Calculated properties

We ran r2SCAN on NaYbS2 (R-3m) and found that its log-log slope of magnetic moment versus volume is -0.08 and its bulk modulus B is 47.0 GPa. When GaZnBa2N (No. 11) is calculated with r2SCAN+rVV10, the log-log slope of magnetic moment versus volume is 0.38 and the bulk modulus B is 37.9 GPa. When CoFe3 (No. 51) is calculated with r2SCAN, the log-log slope of magnetic moment versus volume is 0.47 and the bulk modulus B is 192 GPa. We ran r2SCAN on SnAl3Y4 (No. 25) and found that its log-log slope of magnetic moment versus volume is -0.26 and its bulk modulus B is 66.6 GPa. We ran r2SCAN on IrRh5Cr2 (No. 38) and found that its log-log slope of magnetic moment versus volume is 2.02 and its bulk modulus B is 243 GPa. We ran r2SCAN on Y2HfCo9 (R-3m) and found that its log-log slope of magnetic moment versus volume is 1.11 and its bulk modulus B is 133 GPa. When Eu2Os3B5 (C2) is calculated with r2SCAN, the log-log slope of magnetic moment versus volume is 0.04 and the bulk modulus B is 158 GPa. We ran r2SCAN on Ru2CoNb (No. 38) and found that its log-log slope of magnetic moment versus volume is 2.29 and its bulk modulus B is 240 GPa. When Rh2FeMgC (No. 123) is calculated with r2SCAN, the log-log slope of magnetic moment versus volume is 0.79 and the bulk modulus B is 188 GPa. We ran r2SCAN on Fe6Nb7B8 (No. 175) and found that its log-log slope of magnetic moment versus volume is 3.56 and its bulk modulus B is 232 GPa. When Pt2GdGe2 (No. 129) is calculated with r2SCAN, the log-log slope of magnetic moment versus volume is 0.02 and the bulk modulus B is 143 GPa. We ran r2SCAN on Zn9Zr2Y (No. 166) and found that its log-log slope of magnetic moment versus volume is 0.32 and its bulk modulus B is 103 GPa.